{"formula": "reaction Co(iPr-amd)* → Co(CH3CH(CH2)NC(CH3)NCH(CH3)CH3)* + H* on Al/Co-terminated CoAl(110)", "case": "iPr-amd: N,N'-diisopropylacetamidinate", "xc": "optB88-vdW//rev-vdW-DF2", "remark": "the same calculation in rev-vdW-DF2 missed its lab check; the program warned about an electronic state", "forward barrier E_a,fwd, referenced to the adsorbed reactant [eV]": 0.90}
{"formula": "reaction Ru(tmm)(CO)* → Ru(tmm)* + CO* on Ru/Si-terminated CsCl-type RuSi(110)", "case": "tmm: trimethylenemethane", "xc": "r²SCAN+rVV10//rev-vdW-DF2", "remark": "the same calculation in rev-vdW-DF2 missed its lab check", "forward barrier E_a,fwd, referenced to the adsorbed reactant [eV]": 0.55}
{"formula": "surface reaction Ta(NH)F3(a) → Ta(NH)F2(a) + F(a) on the N termination of ε-TaN(10-11)", "xc": "r²SCAN+rVV10//rev-vdW-DF2", "remark": "the same calculation in rev-vdW-DF2 missed its lab check; an earlier saddle may be higher", "forward barrier E_a,fwd, referenced to the adsorbed reactant [eV]": 0.45}
{"formula": "reaction Ni(dmap)* → Ni(CH3N(CH2)CH2CH(CH3)O)* + H* on Ni(111)", "case": "dmap: 1-dimethylamino-2-propoxide", "xc": "optB88-vdW//rev-vdW-DF2", "remark": "the same calculation in rev-vdW-DF2 missed its lab check", "forward barrier E_a,fwd, referenced to the adsorbed reactant [eV]": 1.30}
{"formula": "elementary step Al(CH3)2I* + * → Al(CH3)I* + CH3* on Cu(111)", "xc": "RPBE//rev-vdW-DF2", "forward barrier E_a,fwd, referenced to the adsorbed reactant [eV]": 0.78, "TS energy vs. gas-phase reactant [eV]": 0.30}
{"formula": "surface reaction SiF3CH3_ads → SiF2CH3_ads + F_ads on single-crystal Ru(0001)", "xc": "rev-vdW-DF2", "remark": "this method missed its lab check; DFT didn't follow the whole path", "forward barrier E_a,fwd, referenced to the adsorbed reactant [eV]": 0.43, "TS energy vs. gas-phase reactant [eV]": 0.13}
{"formula": "NH* → H* + N* on the Si-terminated PtSi(011) surface (b < a < c setting)", "xc": "rev-vdW-DF2", "remark": "this method missed its lab check; the surface itself rearranges", "forward barrier E_a,fwd, referenced to the adsorbed reactant [eV]": 1.82}
{"formula": "surface reaction BF2_ads → BF_ads + F_ads on single-crystal Mo(111)", "xc": "rev-vdW-DF2", "remark": "this method missed its lab check", "forward barrier E_a,fwd, referenced to the adsorbed reactant [eV]": 0.43}
{"formula": "splitting of surface-bound Ti(C6H6)2 into surface-bound Ti(C6H6) and C6H6 on the Si-terminated (210) face of TiSi (b shortest, a longest)", "xc": "rev-vdW-DF2", "remark": "this method missed its lab check; DFT didn't follow the whole path", "forward barrier E_a,fwd, referenced to the adsorbed reactant [eV]": 0.58, "TS energy vs. gas-phase reactant [eV]": -0.45}
{"formula": "splitting of chemisorbed SiCl2N(CH3)2 into adsorbed SiClN(CH3)2 and a chlorine adatom on Si-terminated NiSi2(111)", "xc": "rev-vdW-DF2", "remark": "this method missed its lab check", "forward barrier E_a,fwd, referenced to the adsorbed reactant [eV]": 0.54}
{"formula": "the reaction TiCl3* → TiCl2* + Cl* on Al-terminated γ-TiAl(110)", "xc": "r²SCAN+rVV10//rev-vdW-DF2", "remark": "the same calculation in rev-vdW-DF2 missed its lab check; the energy of spin polarization is rev-vdW-DF2's; the slab's lower magnetic state isn't used", "forward barrier E_a,fwd, referenced to the adsorbed reactant [eV]": 0.47}
{"formula": "*Al(CH3)Br → *Al(CH3) + *Br on the Al/Sc-terminated Al3Sc(111) facet", "xc": "optB88-vdW//rev-vdW-DF2", "remark": "the same calculation in rev-vdW-DF2 missed its lab check", "forward barrier E_a,fwd, referenced to the adsorbed reactant [eV]": 0.15}
{"formula": "the reaction SiBrCl2* → SiCl2* + Br* on Si-terminated TaSi2(10-12)", "xc": "rev-vdW-DF2", "remark": "this method missed its lab check", "forward barrier E_a,fwd, referenced to the adsorbed reactant [eV]": 0.16}
{"formula": "surface reaction cyclo[C(CCH3)CCHCHCH](ads) → cyclo[C(CCH2)CCHCHCH](ads) + H(ads) on NiAl(110) with mixed Al/Ni termination", "xc": "optB88-vdW//rev-vdW-DF2", "remark": "the same calculation in rev-vdW-DF2 missed its lab check", "forward barrier E_a,fwd, referenced to the adsorbed reactant [eV]": 0.73}
{"formula": "the reaction SiHCl3* → SiCl3* + H* on Si-terminated tetragonal MoSi2(112) precovered with 12.1 O per nm²", "case": "1.24 nm² cell", "xc": "rev-vdW-DF2", "remark": "this method missed its lab check on clean surfaces' barriers; the surface itself rearranges; the layer has a lower arrangement that the search missed; may include a further rebuilding of the surface; only an estimate, as no saddle converged", "forward barrier E_a,fwd, referenced to the adsorbed reactant [eV]": 0.93}
{"formula": "cleavage of hydrogen from surface-bound C2H6, with C2H5 and H both staying adsorbed, on tetragonal WSi2(112) terminated by silicon", "xc": "RPBE//rev-vdW-DF2", "remark": "the reactant is unbound in this method, so this means little", "forward barrier E_a,fwd, referenced to the adsorbed reactant [eV]": 1.48}